First-principles data

Cu₂ZnI₄ (I4̄2m), +1% uniaxial strain parallel to [100] by r2SCAN → V/N 31 Å³/atom
CdSiPAs (I2₁2₁2₁) by PBEsol → V/N 22 Å³/atom
KPtF₆ (R3̄) by r2SCAN → calculated band-gap energy 0.0 eV
SnGe (F-43m), at 2 GPa by r2SCAN → average DOS within approximately ±0.2 eV of the Fermi level 0.009 states/eV per atom
Rh₃In (I4/mmm) by vdW-DF-cx → V/N 15 Å³/atom
Mg₂Ge (P6̄2m) by AM05 (remark: doubtful: it includes the strain energy of another functional's geometry) → relative total energy (Fm3̄m phase taken as zero) 20.97 meV/atom
NaScCdCl₆ (P3) by LDA → E_form -1.8 eV atom⁻¹
PbGaAlS4 (P4/nbm) by PBEsol → E_form -0.8 eV atom⁻¹
MgHgS2 (Pmc21) by PBEsol → isotropic aggregate VP 4.000 km/s, transverse sound velocity vt of the polycrystalline aggregate 1.806 km/s, elastic Debye temperature θD 210.4 K
LiLuC2O6 (R-3), +2.4% uniaxial strain along [0001] by r²SCAN+D4 (remark: without LO-TO splitting) → top zone-centre optical mode 1446 cm-1
Cs2ZnF5 (P4/mmm), -1% biaxial strain in the (001) plane by MS-PBEl (remark: doubtful: the average over energy may be far from the value at the Fermi level itself, and can even change the other way) → average DOS within approximately ±0.2 eV of the Fermi level 0.882 states/eV per atom
Cd₂SnTe₂Se₂ (P2), at 6 gigapascals by r2SCAN (remark: without LO-TO splitting) → top zone-centre optical mode 228 cm-1